Calculated properties

crystal, case, functional, remark, result
"hydroxylated α-cristobalite SiO2(101) (single silanols, 4.9 OH/nm²)", "reaction O-Pd(acac)* + H2 → O-PdH* + Hacac (co-reactant's ligand exchange; following O-H* + Pd(acac)2 → O-Pd(acac)* + Hacac; the grafted Pd is bonded to one O and one OH of the surface), cell area 1.63 nm²", r²SCAN+rVV10, -, "top of the slab's occupied states referenced to vacuum after the step once any gaseous product has left -6.19 eV; E_LUMO of the reacted slab vs. vacuum (any gas-phase product removed) -3.01 eV; change in slab dipole per cell along the outward normal from before to after the step, once any volatile product has left -0.68 e Å"
β-Si3N4(0001) with 6.0 NH2 and 6.0 NH per nm², "reaction N-H* + Ta(OEt)5 → N-Ta(OEt)4* + EtOH (first ligand exchange), 1.50 nm² cell", r²SCAN+rVV10, -, energy of the slab's highest occupied state with respect to vacuum prior to reaction -4.24 eV; E_LUMO of the slab vs. vacuum (before the step) -0.54 eV; change in outward dipole moment per cell from the initial surface to the transition state 0.08 e Å
hydrogen-terminated silicon (110) with one Si-H bond per top-layer atom, "etch step (*Si)(*SiH)Si(OH)2 + H2O2(g) → (*Si)Si(OH)3 + *SiH(OH) (H2O2 breaking the Si-Si chain bond; once the site has reacted with 1 H2O), cell area 1.25 nm²", r²SCAN+rVV10, "its k-points omit Γ, so the gap may be too wide", "energy of the highest occupied state of the initial slab, referenced to vacuum -5.18 eV; energy of the lowest unoccupied state of the initial slab, referenced to vacuum -3.14 eV; top of the slab's occupied states relative to vacuum at the end of the step, with any evolved gas removed -5.17 eV; E_LUMO − E_vac of the slab (after the step, any gaseous product desorbed) -3.10 eV"